DFT results

1. α-cristobalite SiO2(101) with 4.9 single silanols per nm², reaction Sn-O-H* + Hf(NMe2)4 → Sn-O-Hf(NMe2)3* + HNMe2 (next cycle's ligand exchange; following O-H* + SnCl4 → O-SnCl3* + HCl and then O-SnCl3* + H2O → O-SnCl2(OH)* + HCl and then O-SnCl2(OH)* + H2O → O-SnCl(OH)2* + HCl and then O-SnCl(OH)2* + H2O → O-Sn(OH)3* + HCl; the grafted Sn is bonded to one O and one OH of the surface), 1.63 nm² cell: transition-state theory on rev-vdW-DF2//r²SCAN+rVV10 (remark: r2SCAN+rVV10 missed its lab check on barriers; a lower path may exist; other bonds change too; the products lie above the transition state) log10[k(100 °C)/s⁻¹], starting from the adsorbed state 10.2, log10[k(200 °C)/s⁻¹], starting from the adsorbed state 10.8, log10[k(300 °C)/s⁻¹], starting from the adsorbed state 11.1, log10[k(400 °C)/s⁻¹], starting from the adsorbed state 11.4